Calculated properties

compound, system, method, remark, ¹⁷O quadrupole coupling constant [MHz]
monoclinic HfO2, "Mg_{Hf}-S_{O} associate, charge +1, spin 1/2, on the O site with 3 Hf at a mean 2.08 Å, about C1 symmetry, nucleus: O with 3 Hf at 2.10 to 2.18 Å and 1 Mg at 2.13 Å, 2.92 Å from the atom with the most spin", r²SCAN on HSE06 geometries, "this charge is never the stable one; the sign means little, as η is near 1", 1.14